Simulation summary

With r2SCAN on r2SCAN+rVV10 geometries, we obtain for a surface Ru atom (bonded to 2 H and 9 Ru, and to N of the adsorbate; 0.1 Å above the adsorbate-free surface's top heavy atom; one of 2 alike) beside intact adsorbed NH2 on Ru(0001), with a full layer of H in fcc hollows (coverage 0.99 per nm²) (remark: at best metastable, as a reacted form is lower; a bond of the surface opens) a Bader charge on Ru in the ground state of 0.29 e and a Bader charge on core-ionised Ru, counting the hole's positive charge of -0.03 e.